Calculated properties

1. iridium oxide (IrO2) (P42/mnm, no. 136), substitutional Ga impurity at the O site: r²SCAN partial charge on gallium from Bader analysis 1.31 e, μ(Ga) 0 Bohr magnetons, trace of the relaxation volume tensor 8.8 Å³, minimum Ga-O distance 1.90 Å, minimum Ga-Ir distance 2.33 Å
2. step HCOOH* → COOH* + H* on DMBD-precovered Ru(10-15) (1.2 DMBD/nm²), 1.69 nm² cell, dmbd: 2,3-dimethylbutadiene: harmonic transition-state theory on RPBE//rev-vdW-DF2 log10 k_b (s⁻¹ per site, unit coverages) at 300 °C 2.5
3. monoclinic Ga2O3, substitutional Pb impurity at the Ga site, octahedral Ga site, charge +1, no free-carrier scattering, 1e20 defects/cm³, averaged over directions: HSE06 (partly with r2SCAN force constants) + T-matrix and Boltzmann transport (remark: the same calculation in r2SCAN missed its lab check on dopants that give free carriers; the defect's scattering is probably a little low) lattice thermal conductivity κ_L at 300 K including only the force-constant perturbation of the defect 15.2 W/m-K
4. gallium nitride (GaN), substitutional Ca impurity at the Ga site next to a substitutional F impurity at the N site, charge 0, spin 1/2, about C1 symmetry, nucleus: F with 2 Ga at 1.96 to 1.98 Å and 1 Ca at 2.18 Å, part of the defect, 2.65 Å from the atom with the most spin: DD-PBE0 on HSE06 geometries (remark: this charge is never the stable one) ¹⁹F isotropic hyperfine interaction A_iso 829 MHz, ¹⁹F axial hyperfine parameter (A∥ − a_iso)/2 79.5 MHz, integrated spin magnetization in the atom's Voronoi volume 0.108 electrons
5. originally adsorbate-free Ge(100) with buckled dimer rows in p(2×2) order, with 6.3 N nm⁻² added by adsorption, removal of one surface atom as Ge(g), 1.28 nm² cell: r2SCAN+rVV10 (remark: not checked against measurements; a rebuilt layer, which a real surface needn't reach; an upper bound) removal energy at the easiest site found, with any ligands taken from the surface 4.50 eV
6. otherwise H-covered Si0.75Ge0.25(001)-2×1, band of the umbrella of SiH3 bonded to Si (2 modes per cell) at the reacting site after the step Si2H6(g) → SiH3* + SiH3* (at the two atoms of one dimer (bare Si and bare Si)), 2.4 nm² cell: rev-vdW-DF2 (remark: the product may have lower forms) intensity-weighted mean harmonic frequency 829 cm-1
7. amorphous gallium-zinc oxide (5:1 Ga:Zn), O atom (bonded to 2 Ga and 1 Zn; 3.34 Å from the defect) at an O vacancy with one H 3.9 Å away (charge +1; as H on metal; the missing O was bonded to 3 Ga; the metals nearest to the vacant site are Ga at 1.8 Å, Ga at 2.1 Å, Ga at 2.4 Å, Ga at 2.9 Å and Ga at 3.2 Å): r²SCAN (remark: not checked against measurements; a learned potential made the glass; without the cell's charged background, about 0.2 eV higher per unit of positive charge; with the core hole its sign may differ) initial-state contribution to the O 1s binding energy shift from the average over O atoms in the defect-free film 0.06 eV, change in the atom's initial-state O 1s binding energy on introducing the defect 0.01 eV
8. cubic In2O3, substitutional Rh impurity at the In site, charge +2, spin 1, on the In site with 6 O at a mean 2.18 Å, about Ci symmetry, nucleus: O with 4 In at 2.10 to 2.29 Å, 3.99 Å from the atom with the most spin, mean of 2 alike: r2SCAN on HSE06 geometries electric quadrupole interaction constant eQV_zz/h of O-17 -1.50 MHz, integrated spin magnetization in the atom's Voronoi volume 0.039 electrons
9. gas-phase ligand exchange Co(acac)2 + AlH(CH3)2 → CoH(acac) + Al(acac)(CH3)2, acac: acetylacetonate: ωB97X-D3(BJ) r_Co–H (new bond in product 1) 1.58 Å, MBO of the newly formed Co–H bond in product 1 0.98, Hirshfeld charge of Co in the first product 0.37 e, r(Al–O) for the bond formed in the second product 1.85 Å, Mayer bond order of the new Al-O bond in the second product 1.34, Hirshfeld charge on Al in the second product 0.50 e
10. the reaction Sc(CH3NCH2)* → Sc* + CH3NCH2* on Sc/Si-terminated ScSi(010) (axes c < a < b): optB88-vdW//rev-vdW-DF2 (remark: this method puts whole depositions too far uphill) ΔE_rxn (species adsorbed separately) 1.57 eV
11. clean α-Al2O3(1-102) slab, Cl atom (bonded to Al of the surface) of reacted SiMe3Cl (split into C3H9Si (on O) and Cl (on Al)), coverage 0.82 per nm²: r2SCAN on r2SCAN+rVV10 geometries (remark: other products may be lower) ground-state Bader charge of Cl -0.82 e, net Bader charge of the core-ionized chlorine atom, core-hole charge included 0.00 e, screening electrons gained by the adsorbate with the core hole (Bader count, which overstates charge transfer) 0.14
12. monoclinic ZrO2 (P21/c), Y on Zr's site next to a vacancy of O, charge 0, spin 1/2, on the O site with 3 Zr at a mean 2.09 Å, about C1 symmetry, nucleus: Zr with 6 O at 2.04 to 2.26 Å, with the most spin: DD-PBE0 on HSE06 geometries (remark: not checked against measurements) quadrupolar coupling constant of ⁹¹Zr -50.0 MHz
13. diamond-cubic Ge (Fd-3m) with 3.12% of its atoms replaced by V (1.4×10²¹ cm⁻³), periodic array of neutral dopants, at the undoped r2SCAN lattice, no spin-orbit coupling, conduction band edge taken at L: HSE06 on r2SCAN geometries (remark: not checked against measurements) doped-to-undoped band velocity ratio at the Fermi surface, corrected for supercell band folding 0.79, retained spectral weight (unfolded band, Fermi surface) 72 %, V character of the band at the Fermi surface 11 %, contribution of the replaced host atom to the band at the Fermi surface before doping 3.1 %
14. gaseous Cr(CO)4(SMe2), name: tetracarbonyl(dimethyl sulfide)chromium: binary-encounter-Bethe (BEB) theory on Hartree-Fock orbitals with an ωB97M-V threshold (remark: not checked against measurements; its ionization threshold is unsure) ⟨σ_ion v⟩ for Maxwellian electrons at kT_e = 2 eV 1e-15 m³/s, ⟨σ_ion v⟩ for Maxwellian electrons at kT_e = 3 eV 5.5e-15 m³/s, ⟨σ_ion v⟩ for Maxwellian electrons at kT_e = 5 eV 2.9e-14 m³/s, ⟨σ_ion v⟩ for Maxwellian electrons at kT_e = 10 eV 1.4e-13 m³/s
15. 4H-SiC (P63mc, no. 186), substitutional Mg impurity at the Si site next to a substitutional P impurity at the C site, 4H polytype, charge 0, spin 1/2, on the quasi-cubic site of C and the quasi-cubic site of Si, about Cs symmetry, nucleus: Si with 4 C at 1.87 to 1.91 Å, 1.88 Å from the atom with the most spin: HSE06 (remark: the isotropic part lacks core polarization) ²⁹Si isotropic hf coupling (A_xx + A_yy + A_zz)/3 25.9 MHz, ²⁹Si anisotropic HFCC A_aniso (A∥ = A_iso + 2A_aniso) -0.94 MHz
16. Ta(110) with 3.3 Br per nm² on its terrace, etch step *TaBr2 + *Br → TaBr3(g) (the Ta is an adatom, and takes Br from the terrace), 1.23 nm² cell: transition-state theory on RPBE//r2SCAN+rVV10 (remark: not checked against measurements; other bonds change too; the products lie above the transition state) log10 of the rate constant of the barrier-crossing step at 25 °C, with k in s⁻¹ -3.1, log10 of the rate constant of the barrier-crossing step at 250 °C, with k in s⁻¹ 3.6, log10 of the rate constant of the barrier-crossing step at 600 °C, with k in s⁻¹ 7.1